First-principles data

Compound  Space group  System  Method  Density of states within about 0.4 eV of the Fermi level [states/eV per atom]
W2NbCN2  No. 44  constrained to the Ta2NbCN2 lattice  r2SCAN+SOC  0.357